DFT-LDA predicts that Ni3CoRh2Ti2 (space group No. 69) has a density of states within about 0.4 eV of the Fermi level of 0.994 states/eV per atom, a spin polarisation near the Fermi level of -14.02 % and a largest spin moment on one atom of 0.560 μB.
DFT (PBEsol) gives Ga3InAs2Sb2 (space group No. 38) a shear modulus (Hill average) of 30.28 GPa, a Young's modulus (Hill average) of 76.80 GPa, a Poisson's ratio (Hill average) of 0.268, a Vickers hardness (empirical estimate) of 4.572 GPa, a longitudinal speed of sound in a polycrystal of 4.161 km/s and a transverse speed of sound in a polycrystal of 2.342 km/s.